Calculated properties

hexagonal MoSe2 (2H, P63/mmc) with 6.25% Sb occupancy of the Se site (2.0×10²¹ Sb atoms/cm³), bulk layered host at its undoped r2SCAN+rVV10 lattice constants, regularly spaced neutral dopants, without spin-orbit effects / HSE06 on r²SCAN+rVV10 geometries (remark: not checked against measurements) / ΔE_V on doping (host-core aligned): 0.181 eV / remaining spectral weight at the top of the valence band: 94 % / projection of the VBM state onto Sb: 7.1 % / CBM shift upon doping, with host-core alignment: 0.029 eV / retained spectral weight at the conduction band minimum (CBM): 96 % / antimony character of the conduction band edge: 2.8 %
In2O3 glass, one H2 molecule, at one cell's bottleneck, in a ring of 4 In and 4 O atoms, centred 1.42 Å from the nearest atom of the undisturbed glass, closest contact H to O 1.79 Å / PBE0-D3(BJ) on r²SCAN+rVV10 geometries (remark: not checked against measurements; a learned potential made the glass; for the intact gas, which may also react with the glass) / overall permeation barrier along the optimal minimum-energy path (MEP) through the glass, referenced to the isolated gas species: 1.89 eV / diffusion barrier (highest point on the lowest-barrier path through the glass, relative to the lowest-energy site): 1.93 eV
zinc blende AsGa, defect pair of arsenic-site sulfur and a vacancy on the arsenic sublattice, spin magnetic moments of 1 and 0 μB in charge states +1 and 0, respectively / DD-r²SCAN (remark: one charge is never the lowest (negative U)) / (0/+1) level relative to the valence band maximum: 0.40 eV / (0/+1) level's depth below the conduction band minimum: 0.95 eV
reaction MoHCp2Cl* → MoCp2Cl* + H* on Mo(110) / optB88-vdW//rev-vdW-DF2 (remark: this method puts whole depositions too far uphill; an adsorbate's ring lies on the surface, and has nearly left its metal) / reaction energy relative to isolated adsorbed species, without coadsorbate interactions: 0.00 eV
hydroxylated m-ZrO2(-111) slab with 4.5 bridge-bonded OH per nm² of surface, C atom (bonded to 3 H and O) of intact adsorbed SiMe3(OMe), at a coverage of 0.75/nm² / PBEsol ΔSCF on r²SCAN+rVV10 geometries (remark: not checked against measurements; a bond of the surface opens) / C 1s CLS relative to the C bound to 3 H and O in gas-phase SiMe3(OMe): -1.00 eV
beta-Ga2O3, defect pair of gallium-site magnesium and gallium-site tin, q = 0, 6-fold coordinated Ga site, host Ga–O bond lengths 1.94–2.07 Å / r2SCAN / average partial charge from Bader analysis of 3 oxygen atoms 3.4 Å away from the defect center: -1.32 e / Bader charge of one Ga atom 4.0 Å from the defect center: 2.00 e / Bader charge of one Ga atom 4.5 Å from the defect center: 2.00 e / Bader charge of one Ga atom 4.7 Å from the defect center: 2.00 e
splitting of surface-bound CH3OH into surface-bound CH3O and H on the ruthenium (10-15) surface already carrying 1.8 cyclopentadienyl ligands per square nanometer, periodic surface cell of 1.69 square nanometres / RPBE//rev-vdW-DF2 / intrinsic activation energy of the surface step, from the adsorbed reactant: 0.56 eV / reverse reaction barrier with respect to separately adsorbed products: 1.40 eV
amorphous In-Ga-Zn-O (In:Ga:Zn = 2:1:1), Zn atom (bonded to 4 O; 3.49 Å from the defect) at interstitial H (charge -1; as H on metal; nearest metals In at 1.8 Å, In at 2.7 Å, Zn at 2.8 Å, Zn at 2.9 Å and Zn at 3.5 Å) / HSE06 on r²SCAN geometries (remark: such values missed their lab check; a learned potential made the glass; usually not the lowest form at this charge) / ⁶⁷Zn quadrupolar coupling constant C_Q: 21.9 MHz
F in-diffusion at the Si-terminated (10-11) surface of hexagonal MoSi2, 7 F adatoms per cell (9.8 per nm²), the least tightly bound one going from its lowest-energy absorbed state up to 2.15 Å deep to the lowest-energy one 2.15–4.3 Å deep, the rest staying on the surface / rev-vdW-DF2 (remark: not checked against measurements; a whole plane shifted sideways, so it may depend on the slab's size) / overall energy barrier without zero-point correction: 1.08 eV / ΔZPE‡: -0.02 eV / pre-exponential factor at 300 °C: 6.2e+12 s⁻¹
indium zinc oxide (amorphous, 1 In per 5 Zn), Zn atom (bonded to 4 O; 3.69 Å from the defect) (the lower in coupling of 2 such) at an O vacancy holding one H (charge -1; as H on metal; the missing O was bonded to 2 In and 2 Zn; nearest metals Zn at 1.8 Å, Zn at 2.0 Å, In at 2.3 Å, In at 2.7 Å and Zn at 3.4 Å) / r2SCAN (remark: such values missed their lab check; a learned potential made the glass; it may ionize in a larger cell; metals trap two of the electrons, and in HSE06 such forms are almost never as stable as charge +1) / ⁶⁷Zn quadrupolar coupling constant C_Q: 15.3 MHz / quadrupolar asymmetry: 0.31
θ-CuAl2 symmetric tilt grain boundary (112)[1-10] with substitutional Zn on Cu sites, GB solute coverage = 1.21 atoms nm⁻² / PBEsol + Landauer transport (remark: the same calculation in r2SCAN missed its lab check on pure metals' clean boundaries; may include another fault beside the boundary; a lower structure may exist; may not be converged) / ΔRA relative to the clean boundary: 0.002 fΩ m² / resistance-area product: 0.518 fΩ m² / mean probability of electron backscattering at the interface: 34.7 % / Landauer conductance per unit cross-sectional area: 0.6706 ×10¹⁵ S/m²
reaction Ni(CH3CH(CH2)NC(CH3)NCH(CH3)CH3)* → Ni* + CH3CH(CH2)NC(CH3)NCH(CH3)CH3* on Ni/Si-terminated NiSi(010) (axes b < a < c) / r²SCAN+rVV10//rev-vdW-DF2 (remark: this method puts whole depositions too far uphill) / reaction energy relative to isolated adsorbed species, without coadsorbate interactions: 0.02 eV
adsorbed NH2 on Ge(111):Cl with every surface Ge site bearing one Cl, adsorbed as the whole molecule, 0.80 per square nanometre / r²SCAN+rVV10 (remark: distant slab atoms move, so it may depend on the cell's size) / net charge of the adsorbed species by Bader partitioning: -0.42 e / change in vacuum level on adsorption: -0.28 eV / absolute Hirshfeld spin moment of the adsorbate: 0.14 Bohr magnetons
underdense amorphous InGaZnO4 of density 4.75 g/cm³, In atom (bonded to 5 O; 3.85 Å from the defect) at an O vacancy with one H 4.1 Å away (charge +1; as H on metal; the missing O was bonded to 2 Ga and 1 Zn; the metals nearest to the vacant site are Zn at 2.0 Å, Ga at 2.5 Å, Ga at 3.3 Å, In at 3.6 Å and In at 3.7 Å) / r2SCAN (remark: such values missed their lab check, which had only other elements; a learned potential made the glass; includes a lasting rearrangement of the glass) / ¹¹⁵In quadrupole coupling C_Q (eQV_zz/h): 209 MHz / quadrupolar asymmetry: 0.80
NH4⁺-assisted Ge–Si cleavage by aqueous HF2⁻ in the Ge(SiH3)2(OH)-SiH3 model of SiGe, explicit solvation by 3 extra waters, 1 molar etchant in preassociated form, direct channel, not via an adduct / ωB97M-V/C-PCM//B3LYP-D4 (remark: this method missed its lab check; in ωB97M-V/SMD it lies below a neighboring minimum, so is no barrier from that side) / G_rel of the 2nd TS (2 H transfers, T = 25 °C, zero at isolated reactants): 153.9 kJ mol⁻¹
aqueous Si–O hydrolysis (cluster: SiF3-OSi(OH)3, model for: SiO2, reagent: H2O, assisting species: HF), with 3 extra explicit water molecules and 1 M etchant, via an associative route / LC-ωPBE-D3(BJ)/SMD//B3LYP-D4 (remark: this method missed its lab check; the change with temperature is unreliable; another of the molecules may react from a side branch more easily) / log10(k_Eyring/s⁻¹) per bond at 80 °C with 1 mol/L etchant: 5.1
aqueous conversion of [Cr(C3H3O4)(H2O)4]²⁺ (octahedral, quartet, ligand bound by 2 carboxyl O, protonated at carboxyl O) to [Cr(C3H3O4)(H2O)5]²⁺ (octahedral, quartet, ligand bound by 1 carboxyl O, protonated at carboxyl O), balanced by liquid water; ligand, in any protonation state: malonate / LC-ωPBE-D3(BJ)/SMD//B3LYP-D4 with no outer waters (remark: not checked against measurements) / ΔG° at 25 °C: 0.7 kJ mol⁻¹
β-Si3N4(0001) with 6.0 NH2 and 6.0 NH per nm², etch step (*N)2(*NH)Si(SH) + HF(g) + H2O(g) → (*N)2(*NH)SiF + H2O(g) + H2S(g) (HF replacing SH, with H2O as the proton's relay), 1.50 nm² cell / HSE06-D3(BJ)//r²SCAN+rVV10 with a CCSD(T) cluster correction (remark: r2SCAN+rVV10 missed its lab check on barriers; a barrierless path may exist; a higher saddle may lie on the way) / ΔE‡ relative to the adsorbed reactants: 2.18 eV
baddeleyite-type HfO2, tungsten in an interstitial position, spin magnetic moments of 0 and 1 μB in charge states +2 and +1, respectively / HISS (remark: other motions may carry the capture; the host also self-traps holes; such barriers missed their lab check, and real ones can be far lower) / ΔE_b for h⁺ capture (Marcus), initial charge state +1: 1.70 eV
gaseous MnBr(CO)2, name: bromodicarbonylmanganese / binary-encounter-Bethe (BEB) theory on G0W0 levels//ωB97X-D3(BJ) (remark: not checked against measurements) / σ_ion (total, electron impact, 8 eV): 0.0661 Å² / σ_ion (total, electron impact, 10 eV): 0.346 Å² / σ_ion (total, electron impact, 12 eV): 1.33 Å² / σ_ion (total, electron impact, 15 eV): 2.92 Å² / σ_ion (total, electron impact, 20 eV): 5.50 Å² / σ_ion (total, electron impact, 30 eV): 9.60 Å²
formation of cyclo[CH2CH2CH2CHCHCH]* and H* from cyclo[CH2CH2CH2CH2CHCH]* on the Ti5Si3(0001) facet with Si/Ti termination / harmonic transition-state theory on RPBE//rev-vdW-DF2 (remark: the program warned about an electronic state) / log10 k_fwd (s⁻¹) at 200 °C: 7.8 / log10 k_fwd (s⁻¹) at 300 °C: 8.8 / log10 k_fwd (s⁻¹) at 400 °C: 9.5 / base-10 logarithm of the per-site reverse rate constant in s⁻¹ at 300 °C and unit coverages: -0.8 / log10 of the reaction probability per gas-surface collision at 300 °C: -6.7
rutile GeO2 in P42/mnm, No. 136, germanium-site cadmium, charge 0, spin 1, about D2h symmetry, nucleus: Ge with 6 O at 1.84 to 1.93 Å, 2.94 Å from the atom with the most spin, mean of 2 alike / r²SCAN on HSE06 geometries / nuclear quadrupole coupling constant C_Q of ⁷³Ge: -25.8 MHz / net spin within the atom's Voronoi cell: -0.004 electrons
Ta2N in P-31m, Ar migration by the interstitial mechanism, at the highest saddle for diffusion in three dimensions, Ar next to 4 Ta and 3 N / r2SCAN / shortest argon-tantalum distance: 2.30 angstrom / shortest argon-nitrogen distance: 2.39 angstrom / distance between the Ar atom and the closest Ta site of the perfect lattice: 1.71 angstrom / jump length λ of the argon atom: 1.78 angstrom
bare GaN(10-10), ordered monolayer of the carboxylic acid C7HF5O2 (R-COOH → RCOO* + H*, R = pentafluorophenyl, H* on a surface anion), 4.06 molecules per nm², 2 per cell / BEEF-vdW on rev-vdW-DF2 geometries (remark: this kind of calculation missed its lab check; such changes were mostly too negative) / coating-induced vacuum level shift without band bending: 0.57 eV